First-principles data

- amorphous In-Zn oxide (In:Zn = 1:1), In atom (neighbours O at 2.11, 2.14, 2.18, 2.23 and 2.32 Å; nearest metal Zn at 3.03 Å; 4.65 Å from the defect) at an O vacancy (charge +1; the missing O was bonded to 2 In and 1 Zn; nearest metals In at 1.9 Å, In at 2.0 Å, Zn at 2.1 Å, Zn at 3.4 Å and Zn at 3.4 Å): LAK on r2SCAN geometries (remark: not checked against measurements; a learned potential made the glass; it may ionize in a larger cell; the isotropic part lacks core polarization; this form is never the stable one in HSE06) isotropic ¹¹⁵In hyperfine coupling 142 MHz, principal ¹¹⁵In hyperfine value (smallest in size) 139 MHz, principal ¹¹⁵In hyperfine value (middle in size) 139 MHz, principal ¹¹⁵In hyperfine value (largest in size) 149 MHz